Simulation summary

| Compound | Symmetry | Functional | Remark | B/G | Longitudinal wave velocity [km s⁻¹] | vt [km s⁻¹] | Average speed of sound [km s⁻¹] | ΘD [K] | Minimum phonon thermal conductivity [W/mK] |
|---|---|---|---|---|---|---|---|---|---|
| CuCrV4O12 | C2 | r²SCAN+U | - | 2.19 | 5.75 | 3.06 | 3.42 | 432 | 1.2 |
| alpha-HoSF | - | r²SCAN | - | 1.85 | 5.23 | 2.93 | 3.26 | 387 | 0.98 |
| Cr2MnGaN | Pmm2 | r²SCAN | metallic, and in good metals electrons carry most of the heat | 1.79 | 5.48 | 3.10 | 3.45 | 442 | 1.2 |
| Al1 Ca2 Pd3 | R-3m | r²SCAN | metallic, and in good metals electrons carry most of the heat | 2.49 | 4.78 | 2.45 | 2.74 | 306 | 0.76 |
| Al2 Ba1 Bi2 O7 | R32 | r²SCAN | - | 2.72 | 3.88 | 1.93 | 2.16 | 247 | 0.63 |
| BiTi8O7 | Cmmm | r²SCAN | metallic, and in good metals electrons carry most of the heat | 1.83 | 6.98 | 3.92 | 4.36 | 561 | 1.5 |
| Cr1 Mn4 S8 | R-3m | r²SCAN | metallic, and in good metals electrons carry most of the heat | 1.56 | 5.50 | 3.24 | 3.59 | 405 | 0.96 |
| Ba2 Bi1 Ca2 O1 P1 | I4mm | r²SCAN+rVV10 | - | 1.54 | 4.12 | 2.43 | 2.69 | 263 | 0.54 |
| Ga1 Sb1 Ta6 | Pm-3 | r²SCAN | metallic, and in good metals electrons carry most of the heat | 3.61 | 4.24 | 1.91 | 2.15 | 245 | 0.66 |
| N4 Sr1 W1 Zn2 | I-42m | r²SCAN | - | 2.45 | 5.10 | 2.62 | 2.94 | 367 | 1.0 |
| In1 O6 Te1 Y1 | P312 | r²SCAN | - | 2.14 | 6.36 | 3.41 | 3.81 | 480 | 1.3 |
| Cs7Au5O2 | Immm | r²SCAN | - | 1.99 | 2.06 | 1.13 | 1.26 | 114 | 0.22 |
| Ga1 P2 Zr6 | P-62m | r²SCAN | metallic, and in good metals electrons carry most of the heat | 1.78 | 6.01 | 3.41 | 3.79 | 420 | 0.99 |
| manganese(II) tantalate | P42/mnm | r²SCAN+U | - | 2.21 | 6.27 | 3.33 | 3.72 | 486 | 1.4 |
| Nb6 Ni1 V1 | I4/mmm | r²SCAN | metallic, and in good metals electrons carry most of the heat | 3.92 | 5.27 | 2.30 | 2.60 | 303 | 0.84 |
| Zn(H2PO2)2 | Pmma | r²SCAN+rVV10 | - | 2.52 | 4.40 | 2.24 | 2.51 | 334 | 0.99 |
| Co3 O14 P4 | P-1 | r²SCAN+U | - | 1.22 | 4.67 | 2.92 | 3.22 | 413 | 1.1 |
| Cd1 Te3 Zn2 | Cc | r²SCAN+rVV10 | - | 2.39 | 3.63 | 1.88 | 2.11 | 202 | 0.43 |
| orthorhombic perovskite sodium trifluorozincate | - | r²SCAN | - | 2.26 | 5.49 | 2.90 | 3.24 | 426 | 1.2 |
| Co1 Rh1 Sn1 Zr1 | F-43m | r²SCAN | metallic, and in good metals electrons carry most of the heat | 2.40 | 5.29 | 2.74 | 3.07 | 359 | 0.93 |
| Au1 Cu1 Mn1 Pd1 | I-4m2 | r²SCAN | metallic, and in good metals electrons carry most of the heat | 2.70 | 4.34 | 2.16 | 2.43 | 296 | 0.81 |
| Ba1 Ge2 La2 S8 | Cc | r²SCAN+rVV10 | - | 2.90 | 3.89 | 1.89 | 2.12 | 214 | 0.49 |
| Ge4 Ir3 | C2/m | r²SCAN | metallic, and in good metals electrons carry most of the heat | 2.80 | 4.29 | 2.11 | 2.37 | 272 | 0.70 |
| Y2Ir3ZnGe4 | P-4m2 | r²SCAN | metallic, and in good metals electrons carry most of the heat | 4.65 | 4.31 | 1.76 | 1.99 | 227 | 0.64 |